When the (001) face of monoclinic ScSe2 (#12) (film 10.4 angstroms in thickness) is calculated with r2SCAN, the theoretical bandgap is 1.36 eV.
When cubic ZrAu2Ga (#225) is calculated with PET-MAD-S 1.6 (machine-learned potential) (remark: without LO-TO splitting), the highest phonon wavenumber at q = 0 (without LO–TO splitting) is 139 1/cm.
When orthorhombic Hf2Fe2Ir4CoNi3Ga4 (#42) is calculated with MACE-MPA-0 (machine-learned potential), the v_t (polycrystal) is 2.201 km/s and the Θ_D (elastic) is 305.1 K.
When tetragonal Ca2RuNiGe2 (#115) is calculated with PBEsol, the average DOS within approximately ±0.4 eV of the Fermi level is 0.615 states/eV per atom.